First-principles data

(Y, Mo)-codoped t-ZrO₂ (P42/nmc) with dopants on 6.25% and 3.12% of cation sites, respectively, fully relaxed, single Zr₂₉Y₂MoO₆₄ SQS | DFT-r2SCAN (remark: the same calculation in r2SCAN+rVV10 missed its lab check) | average low-frequency dielectric constant at constant strain: 42.1 | minimum principal value of the static relative permittivity tensor at fixed strain: 21.2 | middle eigenvalue of the static dielectric tensor at fixed strain: 50.5 | maximum principal static dielectric constant, strain-clamped: 54.5
NbOI₂-type monolayer of NbOFCl (F above, Cl below), with no polar displacement, on the polar form's lattice | r²SCAN+rVV10 (remark: not checked against measurements) | energy difference ΔE (this structure minus the polar one): 11.91 meV per 8-atom cell
*CH₃CH₂I → *CH₃CHI + *H on Mo(110) predosed with oxygen to 10.7 atoms nm⁻², slab area 1.12 × 10⁻¹⁴ cm² per cell | optB88-vdW//rev-vdW-DF2 (remark: the same calculation in rev-vdW-DF2 missed its lab check on clean surfaces' barriers; the layer rearranges into a higher form than its reference, and a lower one may exist; an adsorbed state may be short-lived; the layer rearranges into a lower form than its reference; the layer has a lower arrangement that the search missed; further bonds break past the saddle) | reverse E_a relative to isolated adsorbed products: 0.81 eV
reaction Ni(CO)4* → Ni(CO)3* + CO* on Ni-terminated δ-Ni2Si(100) (axes b < a < c) precovered with 3.8 CO per nm², slab area 1.05 × 10⁻¹⁴ cm² per cell | harmonic transition-state theory on optB88-vdW//rev-vdW-DF2 (remark: the same calculation in rev-vdW-DF2 missed its lab check on clean surfaces' barriers; the layer rearranges into a higher form than its reference, and a lower one may exist; only an estimate, as no saddle converged; may be too fast, as any rise to the separated fragments isn't counted) | log10 of the unblocked reaction probability per gas-surface encounter at 300 °C (no blocking by the layer): 0.0
amorphous InGaZnO4 with 6.9 OH per nm², band of the bend of OH bonded to two Zn (the lower in wavenumber of 2 such; one mode per cell) at the reacting site after the step O-H* + Si(OEt)4 → O-Si(OEt)3* + EtOH, 1.2 nm² cell | DFT-PBEsol (remark: not checked against measurements; one small patch, and a learned potential made the glass; the product may have lower forms; rough, from few k-points) | infrared intensity per cell, sum of the two in-plane polarizations: 31 km/mol
bare WC(0001), ending in W, ordered monolayer of the phosphonic acid C18H39O3P (R-PO(OH)2 → RPO3H* + ½ H2, R = octadecyl), surface density 3.42 molecules per nm², 1 in each cell | rev-vdW-DF2 (remark: this kind of calculation missed its lab check; such tilts were far too large) | chain tilt θ_t away from the perpendicular to the surface: 52 °
m-HfO₂, carbon–tungsten defect pair (C_O–W_Hf), charge -1, spin 1/2, on the O site with 4 Hf at a mean 2.20 Å, about C1 symmetry, nucleus: O with 1 W at 2.00 Å and 2 Hf at 2.05 to 2.12 Å, 2.0 Å from the atom with the most spin | r²SCAN on HSE06 geometries | ¹⁷O nuclear quadrupole coupling e²Qq/h: -2.26 MHz | site spin magnetisation (Voronoi-cell integration): 0.060 electrons
O vacancy with 2 of its neighboring O swapped for 2 N, near the a-ZrO₂/a-Al₂O₃ interface, 0.1 angstroms inside the Al₂O₃ (amorphous) from interface 1 | HISS (remark: one site in one model; involves a charge at which two N have bonded as N2 or its anion; a nearby site is lower; a lower state of another sort isn't counted; includes a wider rearrangement of the stack; the same calculation in HSE06 missed its lab check) | (+5/+3) charge transition level above the a-ZrO₂ VBM: 2.65 eV | (+4/+3) charge transition level above the a-ZrO₂ VBM: 2.58 eV | (+3/+2) charge transition level above the a-ZrO₂ VBM: 2.91 eV
amorphous InZnO_x (In/Zn = 1/5), O atom (neighbours Zn at 1.99 Å (which has 4 O), Zn at 2.00 Å (4 O), In at 2.09 Å (4 O), In at 2.23 Å (5 O); 2.73 Å from the defect) at interstitial H (charge -1; as H on metal; nearest metals In at 1.8 Å, Zn at 2.7 Å, In at 2.8 Å, Zn at 2.9 Å and Zn at 2.9 Å) | DFT-r2SCAN (remark: such values missed their lab check; a learned potential made the glass; usually not the lowest form at this charge; includes a lasting rearrangement of the glass) | ¹⁷O quadrupole coupling C_Q (eQV_zz/h): 3.10 MHz | quadrupolar asymmetry parameter η_Q: 0.40
ZnO, nitrogen–sulfur defect pair (N_O–S_O), charge +2, C1 symmetry, atom: the defect's N, with 1 S and 3 Zn as neighbours | DFT-r2SCAN | on-site force constant along the stiffest axis (all other atoms fixed): 19.8 eV/Å² | on-site force constant along the intermediate principal axis (all other atoms fixed): 11.7 eV/Å² | self-force constant along the softest principal axis with the rest of the lattice frozen: 7.78 eV/Å²
clean GaAs(110), C atom (bonded to 2 H, C and Al; one of 2 alike) of intact adsorbed AlEt3, coverage = 0.74/nm2 | PBEsol ΔSCF on r²SCAN+rVV10 geometries (remark: not checked against measurements; partly dissociated, with a bond stretched by over 18%) | C 1s binding energy minus that of C with bonds to 2 H, C and Al in triethylaluminium vapour: -0.86 eV
GaN(0001) covered with ¾ Cl per top-layer Ga, recoil ejection of Cl from the surface, Cl knocked outward at 0° to the surface normal, no atom higher, 1 Cl-Ga bond to the substrate, 1.05 nm² supercell at 0 K | DFT-r2SCAN | Cl–Ga bond length to the surface before the recoil: 2.18 Å | initial Bader charge of the Cl recoil atom: -0.60 e | pre-recoil average Bader net charge of the gallium atoms bonded to it: 1.60 e